amorphous HfO2 film surface with an areal OH density of 6.7/nm², reaction C8H11O2Si* + H* → C6H6 + C2H6O2Si* at a full inhibitor layer of trimethoxy(phenyl)silane (bound by SiPh(OMe)3 + H* → SiC8H11O2* + CH4O; 2.5 per nm²), 1.19 nm² cell | r²SCAN+rVV10 (remark: this method missed its lab check on layers' densities and losses; one patch of a glass that a learned potential made; other bonds change too) | activation barrier: 1.74 eV | reaction energy (to the adsorbed products): -0.40 eV | reaction energy (to the separated products): -0.08 eV | desorption energy of the gaseous product: 0.32 eV